Computed values

1. bixbyite scandia, diffusion of interstitial Cu, path: the lowest for long-range travel, charge +1: r2SCAN meta-GGA (remark: a rival form or path lies close; not checked against measurements) energy barrier to migration with the cell volume changed hydrostatically by -1.5% 0.189 eV, energy barrier to migration with the cell volume changed hydrostatically by +1.5% 0.162 eV, Em at -2% biaxial (001) in-plane strain, most favourable orientation 0.130 eV, Em at +2% biaxial (001) in-plane strain, most favourable orientation 0.069 eV, activation energy for migration in the most favorable orientation, uniaxially stressed along [110] to -1% strain 0.137 eV, activation energy for migration in the most favorable orientation, uniaxially stressed along [110] to +1% strain 0.137 eV